First-principles data

We ran r2SCAN meta-GGA on ZnPd9Hf2 (P4/mmm) and found that its volume-normalized absorption cross section of a small nanosphere in water (400–700 nm) is 8.9 μm²/μm³ and its volume-normalized absorption cross section of a small nanosphere in water (700–1350 nm) is 3.8 μm²/μm³.

We ran r2SCAN meta-GGA on InZrMg2 (P4/mmm) and found that its volume-normalized absorption cross section of a small nanosphere in water (400–700 nm) is 18 μm²/μm³ and its volume-normalized absorption cross section of a small nanosphere in water (700–1350 nm) is 5.9 μm²/μm³.

When CrMo5W4 (P4/mmm) is calculated with r2SCAN meta-GGA, the volume-normalized absorption cross section of a small nanosphere in water (400–700 nm) is 9.6 μm²/μm³ and the volume-normalized absorption cross section of a small nanosphere in water (700–1350 nm) is 4.6 μm²/μm³.

When Zn5Pt2Ba (Immm) is calculated with r2SCAN meta-GGA, the volume-normalized absorption cross section of a small nanosphere in water (400–700 nm) is 30 μm²/μm³ and the volume-normalized absorption cross section of a small nanosphere in water (700–1350 nm) is 4.9 μm²/μm³.

We ran r2SCAN+rVV10 on Bi6AgPt (R-3) and found that its volume-normalized absorption cross section of a small nanosphere in water (400–700 nm) is 12 μm²/μm³ and its volume-normalized absorption cross section of a small nanosphere in water (700–1350 nm) is 2.5 μm²/μm³.

When AlZn12Ag6 (R-3) is calculated with r2SCAN meta-GGA, the volume-normalized absorption cross section of a small nanosphere in water (400–700 nm) is 8.7 μm²/μm³ and the volume-normalized absorption cross section of a small nanosphere in water (700–1350 nm) is 2.4 μm²/μm³.

When Zn2Au2Mg2Y (R-3m) is calculated with r2SCAN meta-GGA, the volume-normalized absorption cross section of a small nanosphere in water (400–700 nm) is 30 μm²/μm³ and the volume-normalized absorption cross section of a small nanosphere in water (700–1350 nm) is 3.5 μm²/μm³.

When SnSrSb (P4/nmm) is calculated with r2SCAN+rVV10, the volume-normalized absorption cross section of a small nanosphere in water (400–700 nm) is 21 μm²/μm³ and the volume-normalized absorption cross section of a small nanosphere in water (700–1350 nm) is 7.5 μm²/μm³.

We ran r2SCAN meta-GGA on Pa4OsRh3 (Pmm2) and found that its volume-normalized absorption cross section of a small nanosphere in water (400–700 nm) is 9.7 μm²/μm³ and its volume-normalized absorption cross section of a small nanosphere in water (700–1350 nm) is 4.7 μm²/μm³.

When Mg4PtAg3 (P4/mmm) is calculated with r2SCAN meta-GGA, the volume-normalized absorption cross section of a small nanosphere in water (400–700 nm) is 18 μm²/μm³ and the volume-normalized absorption cross section of a small nanosphere in water (700–1350 nm) is 2.3 μm²/μm³.

We ran r2SCAN meta-GGA on AlIr2Mg3Y3 (P-62m) and found that its volume-normalized absorption cross section of a small nanosphere in water (400–700 nm) is 15 μm²/μm³ and its volume-normalized absorption cross section of a small nanosphere in water (700–1350 nm) is 5.3 μm²/μm³.

When Ca2Au3In (Imm2) is calculated with r2SCAN meta-GGA, the volume-normalized absorption cross section of a small nanosphere in water (400–700 nm) is 33 μm²/μm³ and the volume-normalized absorption cross section of a small nanosphere in water (700–1350 nm) is 6.7 μm²/μm³.

We ran r2SCAN meta-GGA on Ca4Mg3 (R-3) and found that its volume-normalized absorption cross section of a small nanosphere in water (400–700 nm) is 46 μm²/μm³ and its volume-normalized absorption cross section of a small nanosphere in water (700–1350 nm) is 4.6 μm²/μm³.

We ran r2SCAN meta-GGA on PdIrTi (Cmcm) and found that its volume-normalized absorption cross section of a small nanosphere in water (400–700 nm) is 7.4 μm²/μm³ and its volume-normalized absorption cross section of a small nanosphere in water (700–1350 nm) is 3.7 μm²/μm³.

When AgTi2ZrC (P4/mmm) is calculated with r2SCAN meta-GGA, the volume-normalized absorption cross section of a small nanosphere in water (400–700 nm) is 15 μm²/μm³ and the volume-normalized absorption cross section of a small nanosphere in water (700–1350 nm) is 4.9 μm²/μm³.

We ran r2SCAN meta-GGA on Rh2HfSi2 (I4/mmm) and found that its volume-normalized absorption cross section of a small nanosphere in water (400–700 nm) is 19 μm²/μm³ and its volume-normalized absorption cross section of a small nanosphere in water (700–1350 nm) is 4.7 μm²/μm³.

When Ga2RuLa5 (Pbam) is calculated with r2SCAN meta-GGA, the volume-normalized absorption cross section of a small nanosphere in water (400–700 nm) is 16 μm²/μm³ and the volume-normalized absorption cross section of a small nanosphere in water (700–1350 nm) is 5.1 μm²/μm³.

When Ni2MgSi (Pnma) is calculated with r2SCAN meta-GGA, the volume-normalized absorption cross section of a small nanosphere in water (400–700 nm) is 20 μm²/μm³ and the volume-normalized absorption cross section of a small nanosphere in water (700–1350 nm) is 5.7 μm²/μm³.

We ran r2SCAN meta-GGA on SnPd3Sr (Imma) and found that its volume-normalized absorption cross section of a small nanosphere in water (400–700 nm) is 20 μm²/μm³ and its volume-normalized absorption cross section of a small nanosphere in water (700–1350 nm) is 7.6 μm²/μm³.

When monoclinic NbTe2 (C2/m) is calculated with r2SCAN+rVV10, the volume-normalized absorption cross section of a small nanosphere in water (400–700 nm) is 13 μm²/μm³ and the volume-normalized absorption cross section of a small nanosphere in water (700–1350 nm) is 6.2 μm²/μm³.

We ran r2SCAN meta-GGA on AlGaAu2Ca (P4/nmm) and found that its volume-normalized absorption cross section of a small nanosphere in water (400–700 nm) is 24 μm²/μm³ and its volume-normalized absorption cross section of a small nanosphere in water (700–1350 nm) is 4.8 μm²/μm³.

We ran r2SCAN meta-GGA on Ga2In (P63/mmc) and found that its volume-normalized absorption cross section of a small nanosphere in water (400–700 nm) is 2.5 μm²/μm³ and its volume-normalized absorption cross section of a small nanosphere in water (700–1350 nm) is 0.77 μm²/μm³.

When SrAlP2O8 (P-3m1) is calculated with r2SCAN meta-GGA, the volume-normalized absorption cross section of a small nanosphere in water (400–700 nm) is 4.1 μm²/μm³ and the volume-normalized absorption cross section of a small nanosphere in water (700–1350 nm) is 12 μm²/μm³.

We ran r2SCAN meta-GGA on FeTaHf (I4mm) and found that its volume-normalized absorption cross section of a small nanosphere in water (400–700 nm) is 11 μm²/μm³ and its volume-normalized absorption cross section of a small nanosphere in water (700–1350 nm) is 4.3 μm²/μm³.

When Zr5Sc4 (I4/mmm) is calculated with r2SCAN meta-GGA, the volume-normalized absorption cross section of a small nanosphere in water (400–700 nm) is 18 μm²/μm³ and the volume-normalized absorption cross section of a small nanosphere in water (700–1350 nm) is 5.1 μm²/μm³.

When Ga4IrRh2Ba (R-3m) is calculated with r2SCAN meta-GGA, the volume-normalized absorption cross section of a small nanosphere in water (400–700 nm) is 19 μm²/μm³ and the volume-normalized absorption cross section of a small nanosphere in water (700–1350 nm) is 7.1 μm²/μm³.

We ran r2SCAN+rVV10 on Bi6AuRh (R-3) and found that its volume-normalized absorption cross section of a small nanosphere in water (400–700 nm) is 12 μm²/μm³ and its volume-normalized absorption cross section of a small nanosphere in water (700–1350 nm) is 2.7 μm²/μm³.

We ran r2SCAN meta-GGA on Ir5BaSi3 (Cmcm) and found that its volume-normalized absorption cross section of a small nanosphere in water (400–700 nm) is 15 μm²/μm³ and its volume-normalized absorption cross section of a small nanosphere in water (700–1350 nm) is 5.1 μm²/μm³.

When Ga2Pd3Ni (Ibam) is calculated with r2SCAN meta-GGA, the volume-normalized absorption cross section of a small nanosphere in water (400–700 nm) is 18 μm²/μm³ and the volume-normalized absorption cross section of a small nanosphere in water (700–1350 nm) is 7.6 μm²/μm³.

We ran r2SCAN meta-GGA on Ga4PtRh3La2 (P-4m2) and found that its volume-normalized absorption cross section of a small nanosphere in water (400–700 nm) is 18 μm²/μm³ and its volume-normalized absorption cross section of a small nanosphere in water (700–1350 nm) is 5.9 μm²/μm³.

We ran r2SCAN meta-GGA on Au3Cu3Pt2 (Immm) and found that its volume-normalized absorption cross section of a small nanosphere in water (400–700 nm) is 21 μm²/μm³ and its volume-normalized absorption cross section of a small nanosphere in water (700–1350 nm) is 4.1 μm²/μm³.

We ran r2SCAN meta-GGA on In3RuLa3Ge2 (P-62m) and found that its volume-normalized absorption cross section of a small nanosphere in water (400–700 nm) is 9.8 μm²/μm³ and its volume-normalized absorption cross section of a small nanosphere in water (700–1350 nm) is 3.6 μm²/μm³.